1. Cl-terminated Si0.5Ge0.5(100)-(2×1) (one Cl per dimer atom), reaction SiH4 → SiH3* + H* (opening one of the surface's Si-Ge bonds), A = 1.22 nm², P = 10 Pa: transition-state theory on optB88-vdW//r2SCAN+rVV10 (remark: r2SCAN+rVV10 missed its lab check on sticking probabilities; one random arrangement of the alloy; with estimated vibrations) log10 of the first-order rate constant for reaction of the adsorbed species, in s⁻¹, at 250 °C -7.1
2. aqueous conversion of [In(C6H8N3O2)(H2O)3]²⁺ (octahedral, singlet, ligand bound by 1 amine N, 1 carboxyl O and 1 ring N, protonated at ring N) to [In(C6H8N3O2)(H2O)4]²⁺ (pentagonal bipyramidal, singlet, ligand bound by 1 amine N, 1 carboxyl O and 1 ring N, protonated at ring N), balanced by liquid water; ligand, in any protonation state: L-histidinate: PBE0-D3(BJ)/SMD//B3LYP-D4 with no outer waters (remark: not checked against measurements) standard Gibbs free energy change at 25 °C 18.6 kJ/mol
3. α-AlF3(11-20), ligand transfer F* + HCl → Cl* + HF, which hands Cl to a top Al atom (originally bonded to 5 F), simulation cell with a 1.39 nm² cross-section parallel to the surface: transition-state theory on ωB97M-V//r2SCAN+rVV10 (remark: r2SCAN+rVV10 missed its lab check on barriers; a lower path may exist; the products lie above the transition state) log10 r (r in s⁻¹ per free site) from the gas phase at 1 Torr, 150 °C 4.8, log10 r (r in s⁻¹ per free site) from the gas phase at 1 Torr, 250 °C 4.3, log10 r (r in s⁻¹ per free site) from the gas phase at 1 Torr, 350 °C 4.0, log10 of the first-order rate constant in s⁻¹ for reaction of the adsorbed reactant at 150 °C 7.4, log10 of the first-order rate constant in s⁻¹ for reaction of the adsorbed reactant at 250 °C 8.5, log10 of the first-order rate constant in s⁻¹ for reaction of the adsorbed reactant at 350 °C 9.2
4. aqueous [IrCl3(H2O)3]⁺/[IrCl3(H2O)3] redox couple: PBE0-D3(BJ)/SMD//B3LYP-D4 with 12 explicit outer waters (remark: the method's mean absolute error on like measurements is 0.19 V) standard reduction potential vs. SHE 1.53 V
5. C-precovered Mo(110) (11.6 C per nm²) with adsorbed HF, 1.12 nm² of surface per periodic cell: rev-vdW-DF2 (remark: the surface itself rearranges; the layer rearranges into a lower form than its reference; an adsorbed state may be short-lived; the search may have missed a lower arrangement of the layer; may include a further rebuilding of the surface) net charge of the adsorbed species by Bader analysis -0.06 e, ΔWF on adsorption 0.10 eV, top harmonic vibrational frequency of the adsorbed species 2898 cm⁻¹
6. bare Cu(111) slab, reaction [C4H9S]* + HfCp(NMe2)3 → NMe2* + [C4H9S]Hf(C5H5)(NMe2)2 (HfCp(NMe2)3 = (cyclopentadienyl)tris(dimethylamido)hafnium) at a full inhibitor layer of butanethiol (bound by BuSH → C4H9S* + ½ H2; 6.1 per nm²), less one molecule per cell,, A = 1.48 nm², P = 10 Pa: transition-state theory on r2SCAN+rVV10 (remark: not checked against measurements; a surface atom is drawn up, over an unknown barrier; an inhibitor lifts off the surface, over an unknown barrier; from a constrained structure, not a true saddle; the final products' energy is unknown; with estimated vibrations) lg(r_net / s⁻¹) per site, competing pathways excluded, T = 150 °C -35.7, lg(r_net / s⁻¹) per site, competing pathways excluded, T = 250 °C -29.4, lg(r_net / s⁻¹) per site, competing pathways excluded, T = 350 °C -25.1
7. dissociative (e,2e) reaction of gas-phase InH2(PH3) leading to neutral InH(PH3) and the H⁺ ion: r2SCAN-D4//ωB97X-D3(BJ) (remark: not checked against measurements) thermochemical reaction threshold ΔE(0 K) 15.31 eV
8. InGaZnO4 glass, reaction Ga-O + HF → Ga-F + H-O of one molecule with one Ga-O bond, for one 1.91 Å Ga–O bond chosen for a low-energy transition state, attacked Ga bonded to 5 O, leaving O bonded to 2 Ga and 1 In at 104° and 105° to that bond: r2SCAN on r2SCAN+rVV10 geometries (remark: the same calculation in r2SCAN+rVV10 missed its lab check on reaction energies; a learned potential made the glass; other bonds change too; the search is unsure in glasses with a metal; the molecule falls apart with no barrier) energy of the product minus that of the free molecule plus the empty glass -1.01 eV
9. tetragonal magnesium fluoride, P interstitial: hybrid DFT (HSE06) (remark: a lower state may be missing; the host's gap may be too narrow; this method missed its lab check) (3+/2+) CTL above the VBM 3.99 eV, (3+/2+) CTL below the CBM 5.47 eV, (2+/1+) CTL above the VBM 4.62 eV, (2+/1+) CTL below the CBM 4.85 eV, (1+/0) CTL above the VBM 5.99 eV, (1+/0) CTL below the CBM 3.48 eV
10. aluminum nitride, Gd substitutional on Al, neutral charge state, isotropic average: r2SCAN + T-matrix and Boltzmann transport (remark: this method missed its lab check) defect concentration at which κ_latt(300 K) is 10% below its defect-free value 1.4e+18 per cm³, defect concentration at which κ_latt(300 K) is 50% below its defect-free value 3.7e+19 per cm³
11. Si30C10O55H30 supercell representing OSG (SiCOH) with 1 terminal methyl per 3 Si, one Xe atom, diffusion bottleneck in a single cell, its center 1.46 Å from the closest atom of the guest-free glass, closest contact d(Xe–H) = 2.86 Å: transition-state theory on r2SCAN+rVV10 (remark: not checked against measurements; the glass is a bond-switching model; uncertain by an order of magnitude or more; a real film may be far more permeable) log_10 of the 25 °C dilute-gas permeability through that cell, expressed in mol s⁻¹ m⁻¹ Pa⁻¹ -31.6, log_10 of the 200 °C dilute-gas permeability through that cell, expressed in mol s⁻¹ m⁻¹ Pa⁻¹ -25.2, log_10 of the 400 °C dilute-gas permeability through that cell, expressed in mol s⁻¹ m⁻¹ Pa⁻¹ -21.9
12. gaseous FeH(CO), name: carbonylhydridoiron: PBE0-D3(BJ)//ωB97X-D3(BJ) (remark: not checked against measurements) vertical IE 8.54 eV, IP_ad 7.89 eV, EA_v 0.62 eV, adiabatic electron affinity EA_ad 0.80 eV, vertical photodetachment energy of the anion 0.94 eV
13. CoSi2 (Fm-3m), fluorite-type structure, under a constant hydrostatic tension of 2 GPa, in tension along [100], other stresses relaxed, stress and strain counted from the hydrostatic state: DFT (r2SCAN) (remark: run without spin, though a magnetic state lies lower at the highest stress; past the first instability in r2SCAN) length of the most stretched Si–Si bond at 30% tensile strain 3.465 Å, length of the most stretched Si–Si bond at 32.5% tensile strain 3.532 Å, length of the most stretched Si–Si bond at 35% tensile strain 3.599 Å, length of the most stretched Si–Si bond at 37.5% tensile strain 3.665 Å, length of the most stretched Si–Si bond at 40% tensile strain 3.732 Å, length of the most stretched Si–Si bond at 42.5% tensile strain 3.798 Å
14. vacancy of Te beside a vacancy of Te across the layer in free-standing monolayer 2H-WTe2: r2SCAN+rVV10 (remark: not checked against measurements) uncharged defect formation energy with solid tellurium as the reservoir 3.95 eV
15. a free-standing (001) film of 6 cation layers cut from anatase (I41/amd) TiO2, 2×2 cell, with 3 × (O replaced by NH) on each face per 57 Å² cell: r2SCAN on r2SCAN+rVV10 geometries (remark: not checked against measurements; these methods wrongly put other TiO2 phases below rutile) energy relative to the bulk rutile (P42/mnm) phase and free NH3 and H2O at 0 K 516.7 meV per cation, energy of the parent bulk crystal relative to bulk rutile (P42/mnm) -42.5 meV per cation
16. wurtzite GaN:Be (6.25% of cation sites) with compensating N vacancies (2.08% of N sites), 0 GPa, Ga45Be3N47 quasirandom supercell, single configuration: r2SCAN+rVV10 (remark: not checked against measurements) unit-cell edge length a 3.162 Å, cell length c 5.161 Å
17. gas-phase reaction Sn(C5Me5)2 → Sn(C5Me5) + C5Me5: a collision-limit estimate on ωB97M(2)//PBE0-D3(BJ) (remark: not checked against measurements) log10 k∞ (s⁻¹), upper bound, 200 °C -7.2, log10 k∞ (s⁻¹), upper bound, 300 °C -2.3, log10 k∞ (s⁻¹), upper bound, 400 °C 1.2
18. β-Si3N4(0001) with 6.0 OH and 6.0 NH per nm², reaction O-H* + Ru(cymene)(chd) → O-Ru(cymene)(chd·H)* (Ru(cymene)(chd) = (1,3-cyclohexadiene)(p-cymene)ruthenium), 1.50 nm² cell, gas at 10 Pa: transition-state theory on ωB97M-V//r2SCAN+rVV10 (remark: r2SCAN+rVV10 missed its lab check on sticking probabilities; a lower path may exist; the product can fall back, so it assumes a further step that takes 1 s; the slab has a lower form) lg(r_net / s⁻¹) per site, competing pathways excluded, T = 150 °C -12.0, lg(r_net / s⁻¹) per site, competing pathways excluded, T = 250 °C -12.8, lg(r_net / s⁻¹) per site, competing pathways excluded, T = 350 °C -13.4, lg(r_net / s⁻¹) per site, competing pathways excluded, T = 450 °C -13.8
19. ZrO2:Er (Pca2₁, 6.25% cation-site substitution, 1.56% of O sites vacant for charge balance), biaxially strained (+2%) (111) film, one Zr30Er2O63 special quasi-random supercell, monodomain state, direction 1 the long axis and direction 3 the polar axis, with P measured from fluorite: DFT (LDA) (remark: not checked against measurements) clamped-film piezoelectric coefficient d33,f along the film normal 2.05 pm/V
20. amorphous Al2O3 with 7.2 OH groups/nm², Cl atom (bonded to Si; Cl-Si 2.18 Å; one of 2 alike) of intact adsorbed SiCl4, coverage = 0.90/nm2: PBEsol ΔSCF on r2SCAN+rVV10 geometries (remark: its lab check passed, but had no case like this; one small patch, and a learned potential made the glass; the surface is metastable, as it has a lower form; a bond of the surface opens) Cl 2p3/2 core-level binding energy (CLBE, from the surface's pre-adsorption vacuum level, aligned to one measured peak) 203.97 eV
21. gallium(III) phosphide, Mo substitutional on Ga, charge state -1: DFT (r2SCAN) off-centre shift of molybdenum relative to the lattice site 0.00 Å
22. Si(111) with one H on each top Si atom, etch step (*Si)2SiF2 + HF(g) → (*Si)SiF3 + *SiH (HF breaking the Si-Si back bond; once the site has reacted with 1 HF), simulation cell with a 1.15 nm² cross-section parallel to the surface: r2SCAN+rVV10 (remark: this method missed its lab check on barriers) intrinsic barrier from the adsorbed state 1.18 eV, transition-state energy relative to the separated reactants 0.90 eV, reverse barrier 2.14 eV
23. amorphous In-Ga-Zn-O (In:Ga:Zn = 4:1:1), O atom (bonded to 3 In; 3.08 Å from the defect) at an O vacancy holding one H (charge -1; as H on metal; the missing O was bonded to 4 In; nearest metals Ga at 1.7 Å, In at 1.7 Å, In at 1.8 Å, In at 3.2 Å and Zn at 3.6 Å): LAK on r2SCAN geometries (remark: such values missed their lab check; a learned potential made the glass; it may ionize in a larger cell; metals trap two of the electrons, and in HSE06 such forms are almost never as stable as charge +1) C_Q (e²qQ/h) of ¹⁷O 3.93 MHz
24. the reaction SiH3OC(CH3)(CHC(CH3)(O))* → SiH2OC(CH3)(CHC(CH3)(O))* + H* on Ni(111): harmonic transition-state theory on optB88-vdW//rev-vdW-DF2 (remark: the same calculation in rev-vdW-DF2 missed its lab check on barriers; it probably has a faster way to split; no saddle was found on the path; further bonds break past the saddle) 300 °C reverse rate constant per site at unit coverages, log10(k/s⁻¹) -3.1, log10 of the reactive sticking coefficient at 300 °C 0.0
25. TiF4(ads) + AlCl3(ads) → AlCl3F(ads) + TiF3(ads) on Al-terminated γ-TiAl(110): RPBE//rev-vdW-DF2 ΔE‡ from the separately adsorbed reactants 0.97 eV
26. (101) surface of α-cristobalite SiO2 bearing 2.4 trimethylsiloxy and 2.4 OH groups per square nanometer, O atom (in C5H8O2; bonded to C, and to Si of the surface; accepting an H bond from O) of reacted acetylacetone (enol) (turned into C6H11O2 (with CH3 from the slab, on Si)), coverage = 0.61/nm2: r2SCAN+rVV10 (remark: one of several forms of this termination; other products may be lower) O–C bond length 1.45 Å, O–Si(surf) bond length 1.64 Å, H···acceptor distance of the hydrogen bond accepted from O 1.80 Å, vertical offset Δz from the highest non-H atom of the pre-adsorption surface -1.2 Å
27. adsorbed Ti(CH2) on Al-terminated Al3Ti(110): RPBE//rev-vdW-DF2 (remark: the same calculation in rev-vdW-DF2 missed its lab check; the program warned about an electronic state) E_form (ref. Ti(s), CH4(g), H2(g)) 1.31 eV
28. a single Rh adatom on Rh(111) with Ni in a quarter of its top layer: r2SCAN+rVV10 (remark: not checked against measurements; functionals disagree on its spin; the added element's arrangement is assumed) hopping barrier along the easiest diffusion direction 0.267 eV
29. monoclinic zirconium dioxide (P2_1/c, #14), Au substitutional on Zr: hybrid DFT (HSE06) (remark: spin-orbit coupling matters here, and is left out; less sure for a partly filled d or f shell; a charge may not be stable; the host's gap may be too narrow) (1-/2-) CTL above the VBM 3.30 eV, (1-/2-) CTL below the CBM 1.96 eV, (2-/3-) CTL above the VBM 3.39 eV, (2-/3-) CTL below the CBM 1.88 eV
30. alpha-stannous oxide, Ag substitutional on Sn, growth conditions chosen to minimise the dopant's formation energy, chemical potentials of 0 eV (Ag) and 0 eV (Sn) referenced to the elements: r2SCAN+rVV10 with HSE06 band edges (remark: an unsure finite-size correction; not converged with the cell's size; not checked against measurements) formation energy at the VBM for charge state -1 1.69 eV, formation energy ΔEf with the Fermi level at the center of the bandgap 1.55 eV
31. the aqueous cleavage of the Si-H bond of Si-H on the dimer of a nine-atom cage cut from Si(100) and capped with H (a cluster model of silicon) by water, 3 further explicit waters, in pure water, associative path: ωB97M-V/SMD//B3LYP-D4 (remark: this method missed its lab check) gas-phase electronic energy term in the Gibbs free energy barrier ΔG‡ at 25 °C 136.5 kJ/mol, continuum solvation contribution to the Gibbs energy of activation at 25 °C -35.5 kJ/mol, zero-point energy contribution to the Gibbs free energy of activation at 25 °C -9.3 kJ/mol, thermal enthalpy component of the free energy barrier at 25 °C -1.2 kJ/mol, contribution of the entropy of activation to ΔG‡ at 25 °C (−TΔS‡) 48.2 kJ/mol
32. Ir(111), with a quarter layer of O in fcc hollows (2×2), C atom (bonded to H, 2 C and Ir, and to Ir of the surface) of intact adsorbed (1,3-cyclohexadiene)(methylcyclopentadienyl)iridium, coverage 0.98 per nm²: PBEsol ΔSCF on r2SCAN+rVV10 geometries (remark: not checked against measurements) core-level C 1s binding-energy shift (relative to C bonded to H, 2 C and Ir in gaseous Ir(MeCp)(chd), 1.43, 1.44 and 2.19 Å from its heavy neighbours, after adding the adsorbate-free surface's work function) 0.69 eV